1. the reaction CH3C(C)C(CH)CH3* → CH3C(C)C(C)CH3* + H* on Ru(0001): harmonic transition-state theory on RPBE//rev-vdW-DF2 base-10 logarithm of the forward reaction rate constant in s⁻¹ at 200 °C 11.0, base-10 logarithm of the forward reaction rate constant in s⁻¹ at 300 °C 11.4, base-10 logarithm of the forward reaction rate constant in s⁻¹ at 400 °C 11.7, log10 k_b (s⁻¹ per site, unit coverages) at 300 °C 8.2